According to HSE06+D3, GaPSe4 (space group P-42c) has a lattice constant a of 6.091 Å and a lattice constant c of 9.231 Å.

According to PBEsol, Sc$_{4}$C$_{2}$Bi (space group #166) has a density of states within about 0.4 eV of the Fermi level of 0.606 states/eV per atom, an elastic constant C11 of 195.0 GPa, an elastic constant C12 of 58.91 GPa, an elastic constant C13 of 28.12 GPa, an elastic constant C33 of 153.0 GPa and an elastic constant C44 of -14.72 GPa.

At the GW (G₀W₀@r2SCAN) level, AgScSe$_{2}$ (space group #164) shows a calculated band gap of 1.7 eV.

According to rev-vdW-DF2, Ge$_{2}$Bi$_{3}$SbSe$_{8}$ (space group #6) has an energy of mixing from GeBi2Se4 and GeSb2Se4 in the R3m structure of 1.256 meV/atom.

At the r2SCAN level, an Al$_{2}$BaGe$_{2}$(101) slab (space group #139) (16.1 Å film) (remark: doubtful: it includes the strain energy of another functional's geometry) shows a surface energy of 0.7 J/m2.

According to MS1, ZnNiY$_{2}$ (space group #225) has a density of states within about 0.2 eV of the Fermi level of 0.575 states/eV per atom and a mean Fermi velocity of 4.326 10⁵ m/s.

At the r2SCAN+rVV10 level, Ge substituting for Mo in 3R-MoS2 (space group R3m) (1 in 16) (remark: doubtful: it includes the strain energy of another functional's geometry) shows a substitution energy of 5.3 eV.

At the HSE06 level, a TlKCl$_{2}$(11$\bar{2}$0) slab (space group #160) (10.8 Å film) shows a mean distance to the nearest neighbour of 3.032 Å, a distance between the film's outermost nuclei of 9.100 Å and a shortest distance between two atoms of 2.870 Å.

At the LDA level, Nb2Al3 (space group Fdd2) shows a density of states within about 0.4 eV of the Fermi level of 0.557 states/eV per atom.

According to HLE16, the (001) surface of Tl2ZnF4 (space group I4/mmm) (20.7 Å film) has a calculated band gap of 5.7 eV.

At the PBEsol level, Ta substituting for Nb in V$_{2}$Nb$_{2}$TiB$_{6}$ (space group #65) (1 in 8) shows a density of states within about 0.4 eV of the Fermi level of 0.260 states/eV per atom.

According to r2SCAN, Cu substituting for Si (site 2 of 2) in kyanite (Al2SiO5) (space group P-1) (1 in 8) (remark: doubtful: the cell isn't fully relaxed) has a substitution energy of 10.2 eV.

At the PBEsol level, a neutral Mo vacancy (next to 8 Mo) in NbW2Mo5 (space group I4/mmm) (32-atom cell) shows a density of states within about 0.4 eV of the Fermi level of 0.605 states/eV per atom.

At the r2SCAN+D3(BJ) level, ordered ZnSn$_{0.5}$Ge$_{0.5}$S$_{3}$ (space group #146) shows an electron effective mass of 0.18 m_e.

According to r2SCAN, a neutral Ag interstitial in CaLa2Ag6 (space group P6/mmm) (27-atom cell) has a density of states within about 0.4 eV of the Fermi level of 0.629 states/eV per atom.

According to r2SCAN, Li substituting for Mg in CuAuMgO$_{4}$ (space group #74) (1 in 4) has a substitution energy of 2.9 eV.

According to BEEF-vdW, an Al$_{2}$PdPt$_{2}$Zr$_{3}$Mg(010) slab (space group #38) (6.2 Å film) has a work function of 4.0 eV.

According to SCAN+rVV10, ZnMg$_{3}$Cd$_{2}$O$_{6}$ (space group #8) (remark: doubtful: it includes the strain energy of another functional's geometry) has a formation energy of -2.2 eV/atom.

According to PBEsol, V substituting for W (next to 8 W) in NbW3Mo2 (space group P4/mmm) (1 in 12) has a substitution energy of -0.3 eV.

At the PBEsol level, an InLa$_{3}$Mg$_{2}$(110) slab (space group #123) (11.0 Å film) shows a density of states within about 0.2 eV of the Fermi level of 1.136 states/eV per atom.

According to HSEsol, a Rh$_{2}$EuGe$_{2}$(100) slab (space group #139) (4.1 Å film) (remark: doubtful) has a density of states within about 0.2 eV of the Fermi level of 0.401 states/eV per atom.

At the r2SCAN+rVV10 level, a neutral Hf vacancy in HfSc$_{2}$Mg (space group #166) (36-atom cell, from the pure elements) shows a formation energy of 2.4 eV.

According to optB86b-vdW, a ZnAgMg$_{2}$Ba(100) slab (space group #107) (9.1 Å film) (remark: doubtful: it includes the strain energy of another functional's geometry) has a surface energy of 0.8 J/m2.

According to HSE06, the (110) surface of In2PAs (space group P4/mmm) (5.6 Å film) (remark: doubtful) has a work function of 5.1 eV.

At the mBEEF level, a SnCu$_{2}$S$_{3}$(010) slab (space group #43) (17.1 Å film) shows an electron affinity of 5.1 eV.

At the r2SCAN level, Sr substituting for Y in YFeC (space group P42/mmc) (1 in 8) shows a density of states within about 0.4 eV of the Fermi level of 0.624 states/eV per atom, a spin polarisation near the Fermi level of -42.42 % and a largest spin moment on one atom of 2.060 μB.

According to PBEsol, Fe (space group #191) has a lattice constant a of 3.804 Å, a lattice constant c of 2.389 Å, a density of 9.292 g/cm³, a mean distance to the nearest neighbour of 2.261 Å and a shortest distance between two atoms of 2.196 Å. Experiment gives Fe (α, Im-3m) a density of 7.87 g/cm³.

At the r2SCAN level, Cd substituting for Al in ScInAl2N4 (space group C2/m) (1 in 8) shows a lattice constant a of 10.27 Å, a lattice constant b of 3.099 Å, a lattice constant c of 5.322 Å, a mean distance from the doped site to its 6 nearest neighbours of 2.273 Å and a change in volume per atom of 3.128 %.

According to HSE06, a BiLuO$_{3}$(11$\bar{2}$0) slab (space group #161) (5.9 Å film) has an electron affinity of 1.6 eV.

According to LDA, a Ni$_{5}$Ta$_{2}$(010) slab (space group #72) (10.9 Å film) (remark: doubtful: it includes the strain energy of another functional's geometry) has a surface energy of 3.1 J/m2.

At the HISS level, a Mo$_{2}$TaTi(110) slab (space group #99) (8.9 Å film) shows a work function of 4.7 eV.

According to HSE06, SnAu$_{2}$BaSe$_{2}$S$_{2}$ (space group #5) has a calculated band gap of 1.8 eV.